Computed values

compound & symmetry & system & method & remark & surface formation energy [J m⁻²] & lab value \\
\hline
MnP-type PtGe & Pnma, orthorhombic & (100) slab, 11.5 Å film & PBE & doubtful: it includes the strain energy of another functional's geometry & 1.17 & - \\
CoNiSi2 & Pmc21 & (010) surface, 17.5 Å film & r2SCAN & doubtful: it includes the strain energy of another functional's geometry & 3.19 & - \\
CsCl-type HfRu & - & (110) slab, 13.6 Å film & PET-OMAD-S (machine-learned potential) & - & 2.33 & - \\
LiAgCo2O4 & C2/m, monoclinic & (010) slab, 7.1 Å film & PBEsol & - & 1.51 & - \\
CsCd4P3 & R-3m, rhombohedral & (11-20) slab, 8.7 Å film & PBE+D3(BJ) & doubtful: it includes the strain energy of another functional's geometry & 0.63 & - \\
CoNiSi4 & P4/mmm, tetragonal & (101) slab, 9.3 Å film & PW91 & doubtful: it includes the strain energy of another functional's geometry & 1.29 & - \\
hexagonal Gd2O3 & P-3m1 & (0001) surface, 17.5 Å film & PBE & doubtful: it includes the strain energy of another functional's geometry & 0.63 & - \\
CdGeN2 & P3m1, trigonal & (11-20) slab, 9.8 Å film & PET-OMAD-S (machine-learned potential) & - & 0.61 & - \\
BaCr2As2 & I4/mmm, tetragonal & (101) slab, 11.4 Å film & r2SCAN & not the ground state; doubtful: it includes the strain energy of another functional's geometry & 0.85 & - \\
RuSeTe & Pmn21 & (100) surface, 7.9 Å film & PBE & - & 1.03 & - \\
Ge2SiC & R3m, rhombohedral & (11-20) slab, 7.1 Å film & LDA & - & 1.13 & - \\
W2GeSi3 & Amm2, orthorhombic & (010) slab, 4.6 Å film & PBEsol & - & 2.30 & - \\
Mg4ZnO5 & Immm & (001) surface, 22.4 Å film & RPBE & doubtful: it includes the strain energy of another functional's geometry & 2.17 & - \\
Hf2NiCu & Amm2, orthorhombic & (010) slab, 6.4 Å film & PBEsol & - & 2.07 & - \\
RhPd & P4/mmm, tetragonal & (110) slab, 7.7 Å film & PBEsol & - & 2.30 & - \\
SiC & P-6m2 & (11-20) surface, 7.7 Å film & MEAM (force field) & - & 3.32 & SiC (phase not stated): mean surface energy 2.8 J/m² (ceramic) \\
MgZnO2 & Pmn21, orthorhombic & (100) slab, 9.9 Å film & LDA & doubtful: it includes the strain energy of another functional's geometry & 1.34 & - \\
WPt3 & I4/mmm, tetragonal & (100) slab, 7.8 Å film & r2SCAN & - & 2.42 & - \\
hcp Zn & P63/mmc, hexagonal & (0001) slab, 11.6 Å film & PBEsol & - & 0.49 & surface energy 0.575 J/m² (hcp, single crystal, (0001) face, cleavage) \\
BaCP2 & R-3m, rhombohedral & (10-10) slab, 6.0 Å film & PBEsol & - & 0.09 & - \\
K2S & Fm-3m & (111) surface, 4.3 Å film & PW91 & doubtful: it includes the strain energy of another functional's geometry & 0.17 & - \\
NiSi2 & Fm-3m & (111) surface, 9.3 Å film & PBEsol & - & 1.21 & - \\
CsCl-type NiAl & - & (110) slab, 12.2 Å film & EAM (force field) & - & 1.89 & - \\
CaMgC2N4 & C2/m & (010) surface, 6.9 Å film & PBEsol & - & 0.58 & - \\
ScInN2 & R-3m, rhombohedral & (10-10) slab, 4.7 Å film & PET-OMat-S (machine-learned potential) & - & 2.12 & - \\
TiNbRu2 & Fm-3m & (110) surface, 4.4 Å film & optB88-vdW & doubtful: it includes the strain energy of another functional's geometry & 2.32 & - \\
LiGaS2 & Pna21, orthorhombic & (010) slab, 7.9 Å film & PBEsol & - & 0.53 & - \\
CoCu3 & R-3m, rhombohedral & (11-20) slab, 5.0 Å film & MEAM (force field) & - & 1.53 & - \\
Pt2GeSi & P21/m, monoclinic & (010) slab, 7.3 Å film & SevenNet-0 (machine-learned potential) & - & 0.82 & - \\
TiTaCN & R3m, rhombohedral & (11-20) slab, 9.2 Å film & SevenNet-0 (machine-learned potential) & - & 2.42 & - \\
KNbS2 & P63/mmc & (11-20) surface, 6.8 Å film & PBE & doubtful: it includes the strain energy of another functional's geometry & 0.98 & - \\
NiCoPd & P3m1, trigonal & (11-20) slab, 5.3 Å film & PBE & - & 1.79 & - \\